a-SiO2 (4.1 OH/nm²), reaction O-H* + Ru(EtCp)2 → O-Ru(EtCp)* + EtCpH (Ru(EtCp)2 = bis(ethylcyclopentadienyl)ruthenium) at a full inhibitor layer of pivalic acid (bound by tBuCOOH + OH* → C5H9O2* + H2O; 2.8 per nm²), less one molecule per cell,, 1.45 nm² cell, gas at 10 Pa by transition-state theory on HSE06-D3(BJ)//r2SCAN+rVV10 (remark: not checked against measurements; an unconfirmed saddle; one patch of a glass that a learned potential made; the slab has a lower form; with estimated vibrations) -> Arrhenius activation energy of the reaction from the adsorbed state (250 °C) 2.28 eV, log10 of the rate constant of the reaction from the adsorbed state in s⁻¹ (250 °C) -10.9, log10 of the reverse rate constant in s⁻¹ (250 °C) 7.8, log10 of the reaction probability per collision (250 °C) -21.3